DFT results

Au3O [P-31m] / HSEsol / calculated E_gap: 0.00 eV